LaBi2I4Br in P21/m by r2SCAN+rVV10 -> volume 39.2 Å³ per atom